First-principles data

Formula & Case & Method & Remark & Result \\
\hline
the reaction Al(EtCp)I2* → Al(EtCp)I* + I* on Al-terminated Ni2Al3(10-11) & - & harmonic transition-state theory on optB88-vdW//rev-vdW-DF2 & the same calculation in rev-vdW-DF2 missed its lab check on barriers; an adsorbate's ring lies on the surface, and has nearly left its metal & decadic logarithm of the forward rate coefficient in s⁻¹ at 200 °C 12.0; decadic logarithm of the forward rate coefficient in s⁻¹ at 300 °C 12.0; decadic logarithm of the forward rate coefficient in s⁻¹ at 400 °C 12.1 \\
zinc-blende ZnS(110) with 1 ML of H₂S (one per surface Zn), one-third dissociated into SH and H & band of the S-H stretch of weakly hydrogen-bonded SH2 bonded to Zn (the lower in wavenumber of 2 such; one mode per cell) at the reacting site before the step S-H* + HfCl4 → S-HfCl3* + HCl, simulation cell of 1.2 nm² & GGA-PBEsol & not checked against measurements & IR intensity per cell with the field normal to the surface 34 km/mol \\